DFT results

MACE-MPA-0 (machine-learned potential) gives Mo4Ti3 (space group #139) a shear modulus (VRH average) of 57.50 GPa, an aggregate Young's modulus Y (VRH) of 156.2 GPa, an elastic stiffness c11 of 334.2 GPa, an elastic stiffness c12 of 100.5 GPa, an elastic stiffness c13 of 122.0 GPa and an elastic stiffness c33 of 292.2 GPa.